Computed values

With PET-OMAD-S (machine-learned potential), we obtain for trigonal Al3P2As [#156] (remark: without LO-TO splitting) a top optical phonon of 452 cm-1. With MACE-MPA-0 (machine-learned potential), we obtain for HfGeSi2O8 [I-4m2] (-2% biaxial strain in the (001) plane) an energy relative to the unstrained cell of 10.39 meV/atom and a mean in-plane stress, positive in tension of -8.469 GPa.